First-principles data

| Formula | System | Method | Remark | Infrared intensity (per cell, field normal to the surface) [km/mol] |
|---|---|---|---|---|
| α-quartz SiO2(10-10) with 7.6 vicinal silanols per nm² | band of the symmetric Si-C stretch of CH3 bonded to Si (mixed with the symmetric Si-O stretch of O bonded to two Si; one mode per cell) at the reacting site after the step O-H* + SiMe3(NMe2) → O-SiMe3* + HNMe2, 1.3 nm² cell | GGA-PBEsol | not checked against measurements; the product may have lower forms; less sure, as it couples to atoms that were held | 2.4 |
| fluorinated monoclinic HfO2(-111), with 18.3 F per nm² | band of the Hf-F stretch of F bonded to two Hf (mixed with the antisymmetric Hf-F stretch of F bonded to three Hf; the higher in wavenumber of 2 such; 9 modes per cell), lateral cell size 1.3 nm² | r2SCAN+rVV10 | not checked against measurements | 58 |
| amorphous InGaZnO4 with 6.9 OH per nm² | band of the bend of OH bonded to Ga and In (one mode per cell) at the reacting site after the step O-H* + O-SiMe2(NMe2)* → (O)2SiMe2* + HNMe2 (earlier: SiMe2(NMe2)2 binds at O-H and loses NMe2 as HNMe2), 1.2 nm² cell | GGA-PBEsol | not checked against measurements; one small patch, and a learned potential made the glass; the product may have lower forms | 3.1 |
| hydroxylated α-Al2O3(0001) (15.3 bridging OH/nm²) | band of the bend of OH bonded to two Al (mixed with the bend of OH bonded to two Al and Mo; the 2nd highest in wavenumber of 3 such; 5 modes per cell) at the reacting site after the step O-H* + O-MoF5* → (O)2MoF4* + HF (earlier: MoF6 binds at O-H and loses F as HF), lateral cell size 1.4 nm² | r2SCAN+rVV10 | not checked against measurements; the product may have lower forms | 31 |